DFT results

We ran r2SCAN on CaNi4B4 (P42/n) and found that its density is 5.66 g/cm³, its signed distance to the hull of all other phases (positive above) is 50 meV atom⁻¹, its cohesive energy (E_coh) is 5.38 eV atom⁻¹ and its DOS(EF) is 0.45 per eV per atom.
We ran r2SCAN on Mg8Rh4BeB23 (Pm) and found that its density is 4.23 g/cm³, its signed distance to the hull of all other phases (positive above) is 36 meV atom⁻¹, its cohesive energy (E_coh) is 5.31 eV atom⁻¹ and its DOS(EF) is 0.10 per eV per atom.
When Lu4Hf2C4O (P-3m1) is calculated with r2SCAN, the density is 11.26 g/cm³, the cohesive energy (E_coh) is 7.01 eV atom⁻¹ and the DOS(EF) is 0.212 per eV per atom.
We ran r2SCAN on K5Na24 (I-43m) and found that its density is 0.98 g/cm³, its signed distance to the hull of all other phases (positive above) is 15 meV atom⁻¹, its cohesive energy (E_coh) is 1.02 eV atom⁻¹ and its DOS(EF) is 0.50 per eV per atom.